DFT results

AM05 gives Ca₃Bi₃As₂PSeS₂ (P1) (remark: doubtful: it includes the strain energy of another functional's geometry) an energy of mixing from Ca3Bi3As2PS3 and Ca3Bi3As2PSe3 in the Cm structure of 2.604 meV/atom.